[r²SCAN+rVV10] lanthanum rhodium carbide (La₃RhC₄) (C2/m, monoclinic), (100) surface plane: work function = 2.6 eV
[r2SCAN meta-GGA] TiCoCu₂ intermetallic (Pmmn, orthorhombic), (201) surface plane: work function = 4.6 eV
[DFT (PBEsol)] chromium platinum nitride (Cr₃Pt₂N₂) (P3̄m1, trigonal), (0001) surface plane, spin-paired calculation: work function = 5.4 eV
[r2SCAN meta-GGA] palladium gallium germanide (Pd₂GaGe) (P2₁/m, monoclinic), (111̄) surface plane: work function = 4.5 eV